DFT results

* S on the Ti site at the (113) twin boundary in C54 TiSi2, substituting on the most open Ti site, one solute atom per 0.72 nm², with a the shortest axis and c the longest: r²SCAN (remark: not checked against measurements; the solute relaxes over 1 Å off that site) ΔE_seg from a substitutional site in bulk TiSi2 (negative = attractive) -1.74 eV